{"formula": "Fe3Co2Ga3", "sg": "R3m, No. 160", "xc": "r²SCAN", "electron occupation of the 4p subshell per gallium atom": 2.6, "band center ε_4p − E_F of occupied Ga states [eV]": -4.27}
{"formula": "VOF (vanadium(III) oxyfluoride)", "sg": "P2/m, No. 10", "xc": "r²SCAN+U", "shortest V–O distance [Å]": 1.85, "shortest V–F distance [Å]": 2.03}
{"formula": "CaZnGe2N4", "sg": "I-4, No. 82", "xc": "r²SCAN", "average Bader volume per Ca atom [Å^3]": 11.9, "average Bader volume per Zn atom [Å^3]": 11.8, "average Bader volume per Ge atom [Å^3]": 9.0, "average Bader volume per N atom [Å^3]": 14.4}
{"formula": "AgOsCl5", "sg": "C2/c, No. 15", "xc": "HSE", "theoretical minimum direct energy gap [eV]": 1.80}
{"formula": "V5W3O20", "sg": "P-1, No. 2", "xc": "r²SCAN+U", "ΔH_f [eV per atom]": -2.29}
{"formula": "HfCr2CP", "sg": "Cmcm", "xc": "r²SCAN", "electron occupation of the 5d subshell per hafnium atom": 2.9, "electron occupation of the 3d subshell per chromium atom": 5.3, "band center ε_3d − E_F of occupied Cr states [eV]": -2.69, "electron occupation of the 2p subshell per carbon atom": 3.3, "band center ε_2p − E_F of occupied C states [eV]": -4.26, "electron occupation of the 3p subshell per phosphorus atom": 3.6}
{"formula": "Ca2AuAs2", "sg": "C2/m, No. 12", "xc": "r²SCAN", "α_s (opaque sample) [%]": 60, "daylight transmission at 10 nm thickness [%]": 32, "spectral width of the hyperbolic regime [eV]": 0.00, "average imaginary part of the interband relative permittivity (800–2500 nm)": 5.3}
{"formula": "Zr4C2SbSe", "sg": "P-6m2", "xc": "r²SCAN", "electron occupation of the 5p subshell per antimony atom": 3.6, "band center ε_5p − E_F of occupied Sb states [eV]": -3.28, "electron occupation of the 4p subshell per selenium atom": 4.6, "band center ε_4p − E_F of occupied Se states [eV]": -4.61}
{"formula": "KUO2(SO4)(OH)·H2O", "sg": "P2_1/c, No. 14", "xc": "r²SCAN", "electron occupation of the 1s subshell per hydrogen atom": 0.3, "occupied H 1s band center relative to the valence band maximum [eV]": -6.39, "electron occupation of the 3p subshell per sulfur atom": 1.2, "occupied S 3p band center relative to the valence band maximum [eV]": -5.85, "electron occupation of the 2p subshell per oxygen atom": 4.7, "occupied O 2p band center relative to the valence band maximum [eV]": -2.59}
{"formula": "Cu2AlGeTe4", "sg": "I-42m", "xc": "r²SCAN+rVV10", "absolute value of eQV_zz/h at the aluminum nucleus [MHz]": 2.00, "highest ν_NQR(Al) [MHz]": 0.600, "EFG V_zz (Ge) [×10²¹ V/m²]": 0.43, "Ge-site field-gradient asymmetry parameter": 0.00, "absolute value of eQV_zz/h at the germanium nucleus [MHz]": 2.02, "highest ν_NQR(Ge) [MHz]": 0.337}
{"formula": "ordered Y3AuSe1.5S0.5", "sg": "C2/m, No. 12", "xc": "r²SCAN", "electron occupation of the 4d subshell per yttrium atom": 2.1, "band center ε_4d − E_F of occupied Y states [eV]": -3.06, "electron occupation of the 5d subshell per gold atom": 9.5, "band center ε_5d − E_F of occupied Au states [eV]": -5.23, "electron occupation of the 4p subshell per selenium atom": 4.7, "band center ε_4p − E_F of occupied Se states [eV]": -4.70}
{"formula": "Y8NiSe4S3", "sg": "R-3m, No. 166", "xc": "r²SCAN", "remark": "metallic, and in good metals electrons carry most of the heat", "bulk-to-shear modulus ratio": 1.64, "v_l [km/s]": 5.17, "transverse sound velocity [km/s]": 3.00, "mean sound velocity v_m [km/s]": 3.33, "Debye characteristic temperature [K]": 349, "κ_L,min [W m-1 K-1]": 0.77}
{"formula": "C14H12N2NiO4", "sg": "P2_1/c, No. 14", "xc": "r²SCAN+rVV10", "shortest H–O distance [Å]": 0.99, "shortest H–C distance [Å]": 1.08, "shortest N–C distance [Å]": 1.29, "shortest C–O distance [Å]": 1.31, "NN C–C separation [Å]": 1.38, "shortest Ni–O distance [Å]": 1.83}
{"formula": "TiP3TeO12", "sg": "R3c, No. 161", "xc": "r²SCAN", "mean atomic volume [Å³/atom]": 14.0}
{"formula": "Li2AgMnCl6", "sg": "P1, No. 1", "xc": "HSE", "theoretical band gap [eV]": 0.00}
{"formula": "Sr2RhInN", "sg": "P4/mmm", "xc": "r²SCAN", "CIELAB lightness": 82, "a*": -2, "CIELAB b* (+ yellow, − blue)": 10, "C*_ab": 11}
{"formula": "Ca4HfNb3N8", "sg": "R-3m, No. 166", "xc": "r²SCAN", "ρλ product along the least favorable axis [×10⁻¹⁶ Ω m²]": 25.2}
{"formula": "Pt3B", "sg": "P6322", "xc": "r²SCAN", "intraband plasma frequency [eV]": 5.43, "RMS Fermi velocity [×10⁵ m/s]": 6.92, "ρ·λ [×10⁻¹⁶ Ω m²]": 11.7, "minimum plasma energy ħω_p [eV]": 5.02, "max. plasma freq. [eV]": 6.18, "product of resistivity and electron mean free path along the most favourable axis [×10⁻¹⁶ Ω m²]": 9.19}
{"formula": "RuRhCuGe", "sg": "F-43m", "case": "99Ru Mössbauer spectrum", "xc": "r²SCAN", "Ru IS vs. Ru metal [mm/s]": -0.61, "nuclear quadrupole coupling constant of ruthenium [mm/s]": 0.00}
{"formula": "CaTiRh", "sg": "P4/nmm, No. 129", "xc": "r²SCAN", "interband imaginary permittivity ε″ at 3 eV": 11, "interband imaginary permittivity ε″ at 5 eV": 11}
{"formula": "Na2AgF4", "sg": "P2_1/c, No. 14", "xc": "r²SCAN", "average spin moment per Ag atom including induced moments [μB]": 1}
{"formula": "Y2SbH3", "sg": "C2/m, No. 12", "xc": "r²SCAN", "electron effective mass along a direction 6° from the reciprocal axis c* [m_e]": 0.33, "electron effective mass at 6° from the a axis [m_e]": 0.54, "electron effective mass m_e* along the b direction [m_e]": 0.89}
{"formula": "ZnSc2Se4 spinel", "xc": "r²SCAN", "bulk-to-shear modulus ratio": 2.30, "v_l [km/s]": 4.80, "transverse sound velocity [km/s]": 2.52, "mean sound velocity v_m [km/s]": 2.82, "Debye characteristic temperature [K]": 292, "κ_L,min [W m-1 K-1]": 0.66}
{"formula": "Cs3Ba(PO4)2", "sg": "C2/m, No. 12", "xc": "r²SCAN shifted to the HSE06 gap", "refractive index along the b axis at 589 nm": 1.69, "n (λ = 589 nm, E at 21° to c)": 1.77, "refractive index at 589 nm for light polarized at 17° to a": 2.02}
{"formula": "Ce3MnAlS7", "sg": "P6_3, No. 173", "xc": "r²SCAN", "shortest Al–S distance [Å]": 2.22, "shortest Mn–S distance [Å]": 2.54, "shortest Ce–S distance [Å]": 2.85}
{"formula": "CaScIO6", "sg": "P-31c, No. 163", "xc": "r²SCAN", "electron occupation of the 3d subshell per scandium atom": 1.1, "occupied Sc 3d band center relative to the valence band maximum [eV]": -2.33, "electron occupation of the 5p subshell per iodine atom": 1.4, "occupied I 5p band center relative to the valence band maximum [eV]": -5.68, "electron occupation of the 2p subshell per oxygen atom": 5.0, "occupied O 2p band center relative to the valence band maximum [eV]": -1.94}
{"formula": "La2CoRuO6", "sg": "P21/c", "xc": "r²SCAN+U", "m_e* (DOS) [m_e]": 5.0, "conduction band effective density of states N_c at room temperature [cm⁻³]": 2.8e+20, "separation between the lowest conduction band and the next one of the same spin [eV]": 0.00, "effective mass of a hole (m*_h) [m_e]": 4.3, "density-of-states mass m_d* for holes [m_e]": 6.8, "effective density of states for holes at room temperature [cm⁻³]": 4.4e+20}
{"formula": "Cr2RuC", "sg": "R3m, No. 160", "xc": "r²SCAN", "mean atomic volume [Å³/atom]": 10.7}
{"formula": "PtBi2Te", "sg": "R-3m, No. 166", "xc": "HSE", "theoretical E_gap with SO coupling [eV]": 0.00}
{"formula": "Ca2Rh2O7", "sg": "Fd-3m, No. 227", "xc": "r²SCAN", "reflectivity (450 nm) [%]": 22, "reflectivity (550 nm) [%]": 12, "reflectivity (633 nm) [%]": 15, "reflectivity (650 nm) [%]": 17}
{"formula": "CuMg2InS4", "sg": "I-42m, No. 121", "xc": "r²SCAN", "bulk-to-shear modulus ratio": 2.83, "v_l [km/s]": 5.36, "transverse sound velocity [km/s]": 2.63, "mean sound velocity v_m [km/s]": 2.95, "Debye characteristic temperature [K]": 314, "κ_L,min [W m-1 K-1]": 0.75}
{"formula": "RbAg(SeO4)2", "sg": "C2/m, No. 12", "xc": "r²SCAN", "theoretical band gap [eV]": 1.08}